Computed values

crystal; space group; system; functional; energy of substitution [eV]
orthorhombic Hf3Pb3N8; Imm2; O on the N site (ON) (site 4 of 4), 1 of 16 replaced; DFT-PBE; -3.5